Calculated properties

vdW-DF2 predicts that the (010) Bi1 Co1 Cu1 In1 surface (Pmc21) (t_film = 5.5 Å) has a net magnetization of 0.16 Bohr magnetons per atom. r²SCAN predicts that the (100) Co3 Ni8 surface (C2/m) (t_film = 3.8 Å) has a net magnetization of 1.10 Bohr magnetons per atom. r²SCAN predicts that Co3 Cu3 Ni1 (R3m) has a net magnetization of 0.88 Bohr magnetons per atom. r²SCAN+rVV10 predicts that a free-standing 2D crystal of rhombohedral chromic chloride (R-3) (number of layers: 2) has a net magnetization of 0.75 Bohr magnetons per atom. HSE gives Ag1 Ce1 Si2 (Cmcm) a net magnetization of 0.25 Bohr magnetons per atom. v2-sregTM gives Cu1 Nd1 Si1 (P63/mmc) a net magnetization of 1.03 Bohr magnetons per atom. GGA-PBEsol predicts that a (110)-oriented film of Ni4 Zn1 (~12 Å thick ({210} of the parent cubic lattice), outermost Ni replaced by Co) has a net magnetization of 0.50 Bohr magnetons per atom. GGA-PBEsol predicts that the (10-10) Cr1 Ni5 surface (P-62m) (t_film = 11.0 Å) has a net magnetization of 0.18 Bohr magnetons per atom. HSEsol predicts that Ga2 Mn2 Si1 (P-3m1) has a net magnetization of 1.12 Bohr magnetons per atom. HSE gives CoNi4Cu3 (P3m1) a net magnetization of 0.70 Bohr magnetons per atom. HSE predicts that the (110) Cd2 Mn3 O8 surface (C2/m) (t_film = 5.0 Å) (remark: not the ground state) has a net magnetization of 0.69 Bohr magnetons per atom. r²SCAN gives the (11-20) Co1 Cu1 Pt2 surface (R3m) (t_film = 4.0 Å) a net magnetization of 0.80 Bohr magnetons per atom.